Simulation summary

ZnAuLa2Si2 in P-6m2, no. 187, (11-20)-oriented surface, film 10.6 angstroms in thickness; r2SCAN+SOC; DOS within ~0.2 eV of E_F: 0.607 states/eV per atom
Hf5Fe4Ga in P4/mmm, (110) surface, 8.8 Å film; PBEsol; γ_surf: 2.2 J/m2